Within BEEF-vdW on rescaled rev-vdW-DF2 geometries, one Al dopant at a first-layer Ru lattice site of the Ru(0001) slab (remark: the same calculation in rev-vdW-DF2 missed its lab check on pure metals) is found to have an Al-for-Ru substitution energy vs. solid aluminum and ruthenium of -1.64 eV and a segregation energy E_seg with respect to the same type of site at a depth of 4.2 Å (negative if this site is favoured) of -0.97 eV. Within BEEF-vdW on rescaled rev-vdW-DF2 geometries, Zn in place of one Ti atom 1.8 Å below the Si-terminated C54-TiSi2(111) surface (axes a < b < c, Zn relaxes off the site) (remark: the same calculation in rev-vdW-DF2 missed its lab check on pure metals; the clean surface is partly reconstructed) is found to have a Zn-for-Ti substitution energy vs. solid zinc and titanium of 2.50 eV and a segregation energy E_seg with respect to the same type of site at a depth of 4.7 Å (negative if this site is favoured) of -0.94 eV. the F_Al defect 2.2 Å beneath the Al/Ir-terminated (110) surface of IrAl was studied in rev-vdW-DF2 (remark: this method missed its lab check on pure metals; metastable, as the impurity lies over 1 eV lower away from the site), where its E_f(F_Al) vs. HF(g) − 0.5 H2(g) and solid Al equals 5.78 eV and its segregation energy E_seg with respect to the same type of site at a depth of 4.4 Å (negative if this site is favoured) equals 0.06 eV. one nitrogen atom incorporated on the silicon sublattice in the outermost plane of the silicon-terminated (10-12) face of TaSi2 (N relaxes off the site) was studied in RPBE on rescaled rev-vdW-DF2 geometries (remark: the same calculation in rev-vdW-DF2 missed its lab check on pure metals), where its ΔE_sub (N from NH3(g) − 3/2 H2(g), Si to Si(s)) equals 1.45 eV and its segregation energy E_seg with respect to the same type of site at a depth of 4.2 Å (negative if this site is favoured) equals -1.91 eV. Within r2SCAN+rVV10 on rescaled rev-vdW-DF2 geometries, one C dopant at a first-layer W lattice site of the W(110) slab (C relaxes off the site) (remark: the same calculation in rev-vdW-DF2 missed its lab check on pure metals) is found to have a substitution energy of C for W (C referenced to gas-phase CH4 minus 2 H2, W to solid W) of 2.81 eV and a segregation energy E_seg with respect to the same type of site at a depth of 4.4 Å (negative if this site is favoured) of -1.91 eV. Within RPBE on rescaled rev-vdW-DF2 geometries, a single Hf-for-Mo substitution 1.7 Å deep in the Si-terminated (10-11) slab of hexagonal MoSi2 (remark: the same calculation in rev-vdW-DF2 missed its lab check on pure metals) is found to have a Hf-for-Mo substitution energy vs. solid hafnium and molybdenum of -0.28 eV and a segregation energy E_seg with respect to the same type of site at a depth of 4.6 Å (negative if this site is favoured) of -0.59 eV. Within BEEF-vdW on rescaled rev-vdW-DF2 geometries, Ni/Si-terminated NiSi(111) with one Si atom in the outermost plane replaced by C (axes b < a < c, C relaxes off the site) (remark: the same calculation in rev-vdW-DF2 missed its lab check on pure metals) is found to have a substitution energy of C for Si (C referenced to gas-phase CH4 minus 2 H2, Si to solid Si) of 3.28 eV and a segregation energy E_seg with respect to the same type of site at a depth of 4.9 Å (negative if this site is favoured) of -1.11 eV. Within r2SCAN+rVV10 on rescaled rev-vdW-DF2 geometries, Si in place of one Co atom in the top plane of the Co/Si-terminated CoSi2(110) surface (remark: the same calculation in rev-vdW-DF2 missed its lab check on pure metals) is found to have a Si-on-Co substitutional formation energy E_form with chemical potentials from the elemental solids (Co ferromagnetic) of 0.43 eV and a segregation energy E_seg with respect to the same type of site at a depth of 3.8 Å (negative if this site is favoured) of -1.43 eV. Within r2SCAN+rVV10 on rescaled rev-vdW-DF2 geometries, N substituting for one Mo atom 4.0 Å beneath the stepped Mo(321) surface (N relaxes off the site) (remark: the same calculation in rev-vdW-DF2 missed its lab check on pure metals) is found to have a ΔE_sub (N from NH3(g) − 3/2 H2(g), Mo to Mo(s)) of 2.60 eV. the Zn_Al defect 2.2 Å beneath the Al/Rh-terminated (110) surface of RhAl was studied in r2SCAN+rVV10 on rescaled rev-vdW-DF2 geometries (remark: the same calculation in rev-vdW-DF2 missed its lab check on pure metals), where its Zn-for-Al substitution energy vs. solid zinc and aluminum equals 1.30 eV and its segregation energy E_seg with respect to the same type of site at a depth of 4.3 Å (negative if this site is favoured) equals 0.17 eV. one carbon atom incorporated on the silicon sublattice in the outermost plane of the silicon-terminated (011) face of PtSi (axes b < a < c) was studied in BEEF-vdW on rescaled rev-vdW-DF2 geometries (remark: the same calculation in rev-vdW-DF2 missed its lab check on pure metals; metastable, as the impurity lies lower away from the site), where its substitution energy of C for Si (C referenced to gas-phase CH4 minus 2 H2, Si to solid Si) equals 4.66 eV and its segregation energy E_seg with respect to the same type of site at a depth of 5.1 Å (negative if this site is favoured) equals -0.02 eV. a single Ti dopant replacing a host atom 4.4 Å under the Ir(111) surface was studied in RPBE on rescaled rev-vdW-DF2 geometries (remark: the same calculation in rev-vdW-DF2 missed its lab check on pure metals), where its Ti-for-Ir substitution energy vs. solid titanium and iridium equals -2.60 eV. Within rev-vdW-DF2, platinum incorporated at one Si lattice site 0.4 Å beneath the NbSi2(10-12) surface (Si-terminated) (remark: this method missed its lab check on pure metals) is found to have a Pt-for-Si substitution energy vs. solid platinum and silicon of 0.50 eV and a segregation energy E_seg with respect to the same type of site at a depth of 4.1 Å (negative if this site is favoured) of -0.60 eV. As in place of one Si atom in the top plane of the Si-terminated MnP-type RhSi(011) surface (axes b < a < c) was studied in RPBE on rescaled rev-vdW-DF2 geometries (remark: the same calculation in rev-vdW-DF2 missed its lab check on pure metals), where its ΔE_sub (As from AsH3(g) − 3/2 H2(g), Si to Si(s)) equals -0.37 eV and its segregation energy E_seg with respect to the same type of site at a depth of 4.2 Å (negative if this site is favoured) equals -0.77 eV. a single Cl dopant replacing a host atom 1.8 Å under the Rh(100) surface was studied in r2SCAN+rVV10 on rescaled rev-vdW-DF2 geometries (remark: the same calculation in rev-vdW-DF2 missed its lab check on pure metals; metastable, as the impurity lies over 1 eV lower away from the site), where its E_f(Cl_Rh) vs. HCl(g) − 0.5 H2(g) and solid Rh equals 3.71 eV and its segregation energy E_seg with respect to the same type of site at a depth of 3.7 Å (negative if this site is favoured) equals 0.15 eV. Within rev-vdW-DF2, a γ-TiAl(110) slab with one W-for-Al substitution in the top atomic layer of its Al-terminated surface (indices of the four-atom cell) (remark: this method missed its lab check on pure metals) is found to have a W-for-Al substitution energy vs. solid tungsten and aluminum of 2.05 eV and a segregation energy E_seg with respect to the same type of site at a depth of 5.5 Å (negative if this site is favoured) of 1.14 eV. Within BEEF-vdW on rescaled rev-vdW-DF2 geometries, W in place of one N atom 0.8 Å below the N-terminated ε-TaN(10-11) surface (W relaxes off the site) (remark: the same calculation in rev-vdW-DF2 missed its lab check on pure metals) is found to have a substitution energy (W taken from solid W, N returned to gaseous NH3 minus 3/2 H2) of 3.38 eV. O substituting for one Ir atom at a depth of 0.6 Å in Si-terminated IrSi(011) (axes b < a < c, O relaxes off the site) was studied in RPBE on rescaled rev-vdW-DF2 geometries (remark: the same calculation in rev-vdW-DF2 missed its lab check on pure metals), where its ΔE for host + H2O(g) → host with O replacing one Ir + H2(g) + Ir(s) equals 0.90 eV and its segregation energy E_seg with respect to the same type of site at a depth of 3.5 Å (negative if this site is favoured) equals -1.40 eV. Within BEEF-vdW on rescaled rev-vdW-DF2 geometries, Cu substituting for one Zr atom at a depth of 4.6 Å in Si-terminated ZrSi2(021) (axes c < a < b, Cu relaxes off the site) (remark: the same calculation in rev-vdW-DF2 missed its lab check on pure metals) is found to have a Cu-for-Zr substitution energy vs. solid copper and zirconium of 3.92 eV. the Cu_Al defect 4.2 Å beneath the Al/Ni-terminated (110) surface of NiAl was studied in r2SCAN+rVV10 on rescaled rev-vdW-DF2 geometries (remark: the same calculation in rev-vdW-DF2 missed its lab check on pure metals), where its Cu-for-Al substitution energy vs. solid copper and aluminum equals 1.20 eV. Within BEEF-vdW on rescaled rev-vdW-DF2 geometries, F in place of one Al atom 4.9 Å below the Al/Sc-terminated Al3Sc(111) surface (F relaxes off the site) (remark: the same calculation in rev-vdW-DF2 missed its lab check on pure metals) is found to have an E_f(F_Al) vs. HF(g) − 0.5 H2(g) and solid Al of 1.04 eV. As in place of one Al atom in the top plane of the Al/Ru-terminated RuAl(110) surface was studied in BEEF-vdW on rescaled rev-vdW-DF2 geometries (remark: the same calculation in rev-vdW-DF2 missed its lab check on pure metals), where its ΔE_sub (As from AsH3(g) − 3/2 H2(g), Al to Al(s)) equals -0.96 eV and its segregation energy E_seg with respect to the same type of site at a depth of 4.2 Å (negative if this site is favoured) equals -0.94 eV. a single W dopant replacing a host atom 2.2 Å under the Ti(0001) surface was studied in r2SCAN+rVV10 on rescaled rev-vdW-DF2 geometries (remark: the same calculation in rev-vdW-DF2 missed its lab check on pure metals; magnetic, but relaxed without spin), where its W-for-Ti substitution energy vs. solid tungsten and titanium equals 0.67 eV. Cl in place of one Si atom 2.1 Å below the Sc-terminated ScSi(010) surface (axes c < a < b) was studied in BEEF-vdW on rescaled rev-vdW-DF2 geometries (remark: the same calculation in rev-vdW-DF2 missed its lab check on pure metals; run without spin, though it may be magnetic), where its E_f(Cl_Si) vs. HCl(g) − 0.5 H2(g) and solid Si equals 0.88 eV.